Simulation summary

We ran DFT-LDA on monoclinic MgZnO₂ (Cm) and found that its cell parameter a is 11.57 Å, its lattice parameter b is 3.234 Å, its unit-cell parameter c is 5.548 Å, its density ρ is 4.409 g/cm³, its avg. NN distance rNN is 1.947 Å and its lattice angle β of the conventional cell is 118.0 °.